DFT results

Crystal; System; Method; Remark; net growth per cycle (GPC) of Mo at 300 °C [atoms/nm²]
Mo growth on Mo(110) by thermal ALD with sequential exposures to MoF₆ and AlH₃(N(CH₃)₃); doses: 10 Pa for 2 s then 100 Pa for 10 s, with 5 s purges; a mean-field microkinetic model on optB88-vdW//rev-vdW-DF2 (worse than guessing on published processes); "this model missed its lab check; some by-products' volatility is assumed; saturation is unsure, as dense layers rebuild the surface; the cycles deposit an excess of the co-reactant's metal, off the film's composition, with solid C favoured; the co-reactant alone keeps depositing its own metal; the outcome rests on a by-product's vapour pressure, which is very unsure; the cycles swing, perhaps falsely, and their mean is taken"; 0.46